Simulation summary

MgCd2STe2 [Imm2, orthorhombic], ε_biax = +1% in the (100) plane; DFT (LDA); ΔE vs. the undeformed cell: 1.284 meV per atom; average in-plane normal stress (+ tensile, − compressive): 0.710 GPa
Sc2InGaSe6 [R3, rhombohedral], +3% (0001) biaxial strain, out-of-plane dimension fixed; DFT-PBEsol; ΔE vs. the undeformed cell: 19.80 meV per atom; average in-plane normal stress (+ tensile, − compressive): 4.312 GPa